Calculations on the (112̄0) surface of hexagonal Ag1 In1 (P6̄m2, #187) (4.8 Å thin film) with PBEsol yield a WF of 4.38 eV.
Calculations on the (100) surface of α-ZrSi (10.4 Å thin film) with PBEsol yield a WF of 2.73 eV.
With revPBE+D3(BJ), we obtain for the (112̄0) surface of rhombohedral Al1 As2 B1 (R3m, #160) (5.6 Å thin film) a WF of 4.91 eV.
With PBE, we obtain for the (010) surface of orthorhombic C1 Ge3 Pb2 Si1 Sn1 (Amm2, #38) (20.7 Å thin film) a WF of 4.41 eV.
Calculations on a thin film exposing the (110) face of Ga2 Nb1 Sc1 (approximately 8 Å thick, with Ti on the outermost Nb sites) with PBEsol yield a WF of 3.76 eV.
Calculations on an isolated sheet of rhombohedral Re1 S1 Te1 (R3m, #160) (2 layers thick) with rev-vdW-DF2 (remark: doubtful) yield a WF of 4.59 eV.
With PBE, we obtain for the (110) surface of monoclinic Mo6 W1 (C2/m, #12) (8.7 Å thin film) a WF of 4.32 eV.
With PBEsol, we obtain for the (001) surface of α-Ti₃O₅ (14.9 Å thin film) a WF of 3.22 eV.